Calculated properties

We ran one-shot HSE06 on r2SCAN+rVV10 orbitals and geometries on a free-standing (011) film of 12 cation layers cut from antipolar orthorhombic (Pbca) HfO2 (indexed on a 10.0 × 5.2 × 5.0 Å cell, bare) (remark: this method missed its lab check; the k-mesh can miss a band edge) and found that its IE from the bulk valence band edge (two-face mean) is 7.71 eV. When an m-Hf0.5Zr0.5O2 (111) slab in vacuum (P21/c, 5 cation layers) (Hf and Zr ordered in alternating planes, 2 × (O → NH) per face per 49 Å² surface cell) is calculated with r2SCAN+rVV10 (remark: the same calculation in HSE06 missed its lab check; sensitive to the arrangement of H; the k-mesh can miss a band edge), the IE from the bulk valence band edge (two-face mean) is 6.31 eV.